Calculated properties

compound	space group	system	functional	remark	result
CaCd₂(10-10)	P6₃/mmc	15.4 Å slab	r2SCAN+SOC	-	surface energy 0.74 J/m2
SrAl₄Ga₂	Pmm2	-	optB88-vdW	doubtful: it includes the strain energy of another functional's geometry	energy of mixing from SrGa6 and SrAl6 in the P4/mmm structure -24.54 meV/atom
Ga₅AlN₆	Pmm2	neutral O interstitial (Oᵢ), pure-element reservoirs, 48-atom supercell	DFT-LDA	doubtful: it includes the strain energy of another functional's geometry	defect formation energy 1.19 eV
Pd₂PtSn₂(100)	Cmc2₁	4.3 Å slab	GGA-PBEsol	-	density of states within about 0.2 eV of the Fermi level 0.625 states/eV per atom